1. In4P2BiSb [Pm], ordered, space group Pm, 83% unlike pairs: LAK (remark: doubtful: it includes the strain energy of another functional's geometry) energy relative to the Pmm2 order 0.494 meV/atom
2. Cu3Ag2In [C2]: optPBE-vdW calculated band gap 0.00 eV
3. xenon (Xe) [Im-3m], at p = 1.5 GPa: rVV10 onset of strong absorption (10 per μm) 6.770 eV, reflectance at 589 nm 8.128 %, refractive index at 589 nm 1.798, extinction coefficient at 589 nm 0.000, refractive index at 193 nm 2.352, extinction coefficient at 193 nm 0.106; vs experiment: Xe (solid, Fm-3m) at ambient pressure: refractive index 1.49 (at 488 nm, 60 K)
4. Ca3RhCu [P2_1/m], +0.8% (100) biaxial strain: PBEsol (remark: doubtful) density of states within about 0.2 eV of the Fermi level 0.363 states/eV per atom
5. LuNi2TaO6 [R3]: PBEsol lowest optical phonon at the zone centre (negative if imaginary) 128.6 cm⁻¹
6. thortveitite-type scandium pyrogermanate: HSE06 calculated band gap 6.38 eV
7. Ti3Pd2PtIn3 [P-62m], [0001] axis strained uniaxially by +2.4%: PET-OMat-S (machine-learned potential) volume 18.2 Å³/atom
8. LaAuZnAs2 [P3m1]: r2SCAN energy of formation -0.82 eV/atom
9. plutonium(III) oxysulfide (Pu2O2S) [P-3m1], [0001] axis strained uniaxially by +2.4%: HSE12s largest spin moment on one atom 4.452 μB, energy relative to the unstrained cell 4.639 meV/atom, uniaxial stress, positive in tension 3.329 GPa
10. V2W3O12 [Pbcn]: PBEsol volume 16.6 Å³/atom
11. W6PtNi [P4/mmm]: PBEsol density of states within about 0.2 eV of the Fermi level 0.782 states/eV per atom
12. Fe6CoSi [P4/mmm]: SevenNet-0 (machine-learned potential) bulk modulus 105 GPa
13. Ba2TlNbO6 [I4/m]: HSE06 calculated smallest direct gap 3.873 eV
14. LiAgWO4 [I-4]: PBEsol lowest optical phonon at the zone centre (negative if imaginary) 59.65 cm⁻¹, mean electronic relative permittivity 3.468, long-wavelength refractive index (mean over directions) 1.862, birefringence (extraordinary less ordinary index) 0.121
15. V2GaGe [P6_3/mmc]: PET-OMAD-S (machine-learned potential) shear modulus (Hill average) 66.17 GPa, Young's modulus (Hill average) 168.8 GPa, elastic constant C11 175.6 GPa, elastic constant C12 70.39 GPa, elastic constant C13 117.8 GPa, elastic constant C33 191.2 GPa
16. CaZnBiSb [I4/mmm]: LDA energy of formation -0.48 eV/atom